Calculated properties

* AlB2N3 (Imm2, #44): PET-OMAD-S (machine-learned potential) (remark: without LO-TO splitting) top zone-centre optical mode 945 cm-1
* LaPt2Au (P4/mmm, #123): hybrid DFT (HSE06) (remark: without LO-TO splitting) top zone-centre optical mode 158 cm-1